DFT results

* trigonal MoHfSe4 (No. 164): r²SCAN+rVV10 formation energy -0.9 eV/atom
* ilmenite-type zinc metagermanate (No. 148), under +2.25% shear between [0001] and [1-100]: DFT (PBEsol) electron effective mass 0.23 m_e
* trigonal Fe2RuSr3O9 (No. 164), (11-20)-plane biaxial strain: -0.5%: PET-OMat-S (machine-learned potential) volume 12 Å³/atom
* orthorhombic sulfurous anhydride (No. 41): r2SCAN meta-GGA electron effective mass 2.41 m_e